Calculated properties

a free-standing (001) film of 8 cation layers cut from monoclinic (P21/c) ZrO2, in-plane lattice relaxed, with areas as cut, bare by r2SCAN+rVV10 (remark: not checked against measurements) → avg. cation Bader charge, cation layer no. 1 from surface, avg. of both faces 2.61 e, avg. cation Bader charge, cation layer no. 2 from surface, avg. of both faces 2.67 e, avg. cation Bader charge, cation layer no. 3 from surface, avg. of both faces 2.67 e, avg. cation Bader charge, cation layer no. 4 from surface, avg. of both faces 2.67 e
a free-standing (011) film of 8 cation layers cut from monoclinic (P21/c) HfO2, at +3% biaxial strain, bare by r2SCAN+rVV10 (remark: not checked against measurements) → avg. cation Bader charge, cation layer no. 1 from surface, avg. of both faces 2.58 e, avg. cation Bader charge, cation layer no. 2 from surface, avg. of both faces 2.65 e, avg. cation Bader charge, cation layer no. 3 from surface, avg. of both faces 2.66 e, avg. cation Bader charge, cation layer no. 4 from surface, avg. of both faces 2.66 e
a free-standing (111) film of 5 cation layers cut from polar orthorhombic (Pca21) Hf0.5Zr0.5O2, polar axis c, Hf and Zr in alternate planes, 1×2 cell, with 1 × (OH⁻ added on the positive face and H⁺ added on the negative face) per 91 Å² cell by r2SCAN+rVV10 (remark: not checked against measurements) → mean cation Bader charge Q$_{B}$ in cation layer 1 from the positively polarised surface 2.64 e, mean cation Bader charge Q$_{B}$ in cation layer 2 from the positively polarised surface 2.67 e, mean cation Bader charge Q$_{B}$ in cation layer 3 from the positively polarised surface 2.68 e, mean cation Bader charge Q$_{B}$ in cation layer 4 from the positively polarised surface 2.68 e, mean cation Bader charge Q$_{B}$ in cation layer 5 from the positively polarised surface 2.65 e
freestanding (0001)-oriented film of wurtzite ZnO (P63mc, 6 cation layers thick), 2×2 supercell, 2 NH$_{2}$⁻ adsorbed on the positive surface and as many H⁺ on the negative surface per 36 Å² cell by r2SCAN+rVV10 (remark: not checked against measurements) → mean cation Bader charge Q$_{B}$ in cation layer 1 from the positively polarised surface 1.23 e, mean cation Bader charge Q$_{B}$ in cation layer 2 from the positively polarised surface 1.27 e, mean cation Bader charge Q$_{B}$ in cation layer 3 from the positively polarised surface 1.27 e, mean cation Bader charge Q$_{B}$ in cation layer 4 from the positively polarised surface 1.27 e, mean cation Bader charge Q$_{B}$ in cation layer 5 from the positively polarised surface 1.27 e, mean cation Bader charge Q$_{B}$ in cation layer 6 from the positively polarised surface 1.26 e
a free-standing (112) film of 6 cation layers cut from anatase (I41/amd) TiO2, with 1 HF taken up on each face per 29 Å² cell by r2SCAN+rVV10 (remark: not checked against measurements) → avg. cation Bader charge, cation layer no. 1 from surface, avg. of both faces 2.32 e, avg. cation Bader charge, cation layer no. 2 from surface, avg. of both faces 2.35 e, avg. cation Bader charge, cation layer no. 3 from surface, avg. of both faces 2.36 e
free-standing β-Ga$_{2}$O$_{3}$ (-201) slab (C2/m phase) with 6 cation layers, orientation referred to a 12.2 Å × 3.0 Å × 5.8 Å cell, 2×1 periodic cell, after adsorption of 2 HCl per 45 Å² on each face by r2SCAN+rVV10 (remark: not checked against measurements) → avg. cation Bader charge, cation layer no. 1 from surface, avg. of both faces 1.91 e, avg. cation Bader charge, cation layer no. 2 from surface, avg. of both faces 1.96 e, avg. cation Bader charge, cation layer no. 3 from surface, avg. of both faces 1.95 e
free-standing (0001) film of 8 cation layers cut from layered hexagonal (P63/mmc) AlN, pristine surface, indexed using lattice parameters 3.3, 3.3 and 4.1 Å by r2SCAN+rVV10 (remark: not checked against measurements) → avg. cation Bader charge, cation layer no. 1 from surface, avg. of both faces 2.41 e, avg. cation Bader charge, cation layer no. 2 from surface, avg. of both faces 2.45 e, avg. cation Bader charge, cation layer no. 3 from surface, avg. of both faces 2.45 e, avg. cation Bader charge, cation layer no. 4 from surface, avg. of both faces 2.45 e
free-standing (0001) film of 5 cation layers cut from layered hexagonal (P63/mmc) GaN, pristine surface, indexed using lattice parameters 3.3, 3.3 and 4.7 Å by r2SCAN+rVV10 (remark: not checked against measurements) → avg. cation Bader charge, cation layer no. 1 from surface, avg. of both faces 1.62 e, avg. cation Bader charge, cation layer no. 2 from surface, avg. of both faces 1.67 e, avg. cation Bader charge, cation layer no. 3 from surface, avg. of both faces 1.67 e
a free-standing (110) film of 9 cation layers cut from rock salt (Fm-3m) MgO, bare by r2SCAN+rVV10 (remark: not checked against measurements) → avg. cation Bader charge, cation layer no. 1 from surface, avg. of both faces 1.65 e, avg. cation Bader charge, cation layer no. 2 from surface, avg. of both faces 1.66 e, avg. cation Bader charge, cation layer no. 3 from surface, avg. of both faces 1.67 e, avg. cation Bader charge, cation layer no. 4 from surface, avg. of both faces 1.67 e, avg. cation Bader charge, cation layer no. 5 from surface, avg. of both faces 1.67 e
a free-standing (100) film of 6 cation layers cut from α-PbO2-type (Pbcn) GeO2, indexed on a 4.3 × 5.3 × 4.8 Å cell, bare by r2SCAN+rVV10 (remark: not checked against measurements) → avg. cation Bader charge, cation layer no. 1 from surface, avg. of both faces 2.46 e, avg. cation Bader charge, cation layer no. 2 from surface, avg. of both faces 2.58 e, avg. cation Bader charge, cation layer no. 3 from surface, avg. of both faces 2.58 e
unsupported 8-cation-layer slab model of the (01-12) surface of α-Al$_{2}$O$_{3}$ (corundum, R-3c), Miller indices referred to a 4.8 × 4.8 × 13.0 Å cell, 2 H$_{2}$O adsorbed per 24 Å² surface cell on each side by r2SCAN+rVV10 (remark: not checked against measurements) → avg. cation Bader charge, cation layer no. 1 from surface, avg. of both faces 2.52 e, avg. cation Bader charge, cation layer no. 2 from surface, avg. of both faces 2.52 e, avg. cation Bader charge, cation layer no. 3 from surface, avg. of both faces 2.52 e, avg. cation Bader charge, cation layer no. 4 from surface, avg. of both faces 2.52 e
a free-standing (111) film of 5 cation layers cut from cubic (fluorite, Fm-3m) CeO2, with 5 H2O taken up on each face per 51 Å² cell by r2SCAN+rVV10 (remark: not checked against measurements) → avg. cation Bader charge, cation layer no. 1 from surface, avg. of both faces 2.40 e, avg. cation Bader charge, cation layer no. 2 from surface, avg. of both faces 2.39 e, avg. cation Bader charge, cation layer no. 3 from surface, avg. of both faces 2.39 e